{"formula": "SiC", "sg": "No. 156", "case": "+1% biaxial strain in the (11-20) plane", "xc": "MACE-MPA-0 (machine-learned potential)", "energy difference ΔE with respect to the unstrained lattice [meV per atom]": 3.416, "mean in-plane stress σ∥ (positive = tensile) [GPa]": 5.106}